| formula | case | theory | remark | common logarithm of the fraction of sites occupied by the intact molecule at equilibrium at 250 °C, disregarding reactions |
|---|---|---|---|---|
| amorphous SiO2 with 4.1 OH per 100 Å² of surface | (1-ethyl-1,4-cyclohexadiene)(ethylbenzene)ruthenium adsorbed on a full inhibitor layer of butylphosphonic acid (bound by BuPO3H2 + OH* → PC4H10O3* + H2O; 3.4 per nm²), less one molecule per cell,, 1.45 nm² surface unit cell, gas-phase pressure of 10 Pa | transition-state theory on HSE06-D3(BJ)//r2SCAN+rVV10 | not checked against measurements; one patch of a glass that a learned potential made; the slab has a lower form; with estimated vibrations | -5.7 |